Compound	Space group	System	Method	Remark	Surface energy [J/m2]
Hf2B2C	P63/mmc	(10-12) surface	r2SCAN	-	2.92
MgAl$_{3}$Si$_{5}$(111) surface	P-43m	-	r2SCAN	-	0.87
RbHg$_{2}$AlTe$_{4}$(0001) surface	P3$_{1}$21	-	r2SCAN	may be polar	0.30
Zr6Ti2Re	R-3	(10-11) surface	r2SCAN	-	1.63